First-principles data

- MgZnCl4 in C2/m, sheet, 1 layer: PBE+D3 ionisation energy 8.01 eV
- YSc5N6(100) surface in No. 12, 9.7-Å-thick slab: GGA-PBE ionisation energy 3.40 eV
- MgO, (001) film, about 8 Å thick, with Cd for the outermost Mg: DFT-LDA ionisation energy 3.21 eV
- GeSiO4(110) surface in No. 20, 15.0-Å-thick slab: DFT-LDA ionisation energy 8.55 eV
- Al4PAsSb2(010) surface in No. 8, 4.1-Å-thick slab: DFT-LDA ionisation energy 5.53 eV
- WSeTe, neutral Te antisite on the Se site in a sheet, periodic cell with 36 atoms: HSE (remark: doubtful) ionisation energy 5.59 eV
- Bi2InSbTe6 in No. 8, freestanding sheet, layer count 2: r2SCAN+D4 (remark: doubtful) ionisation energy 5.18 eV
- HfO2 in P42/nmc, (100) surface, 7.2 Å film: rVV10 ionisation energy 6.02 eV
- rutile GeO2(100) surface in No. 136, 11.2-Å-thick slab: GGA-PBE ionisation energy 8.32 eV
- Cu2S, (001)-oriented film, ca. 8 Å thick, outermost copper exchanged for silver: HSE ionisation energy 4.24 eV
- Sn2GeSe6 in No. 162, freestanding sheet, layer count 2: HSE06@PBE ionisation energy 6.22 eV
- Ga3PAs2 in Imm2, (100) surface, 3.9 Å film: GGA-PBEsol ionisation energy 5.33 eV